Simulation summary

1. B1 magnesia, N–N complex (N<sub>O</sub>–N<sub>O</sub>), charge +1, spin 1/2, about D2h symmetry, nucleus: Mg with 5 O at 2.07 to 2.12 Å and 1 N at 2.25 Å, 2.25 Å from the atom with the most spin, mean of 4 alike: r²SCAN on HSE06 geometries (remark: this charge is never the stable one) quadrupole coupling eQVzz/h of ²⁵Mg 3.49 MHz, net spin on the atom (in its Voronoi cell) 0.028 electrons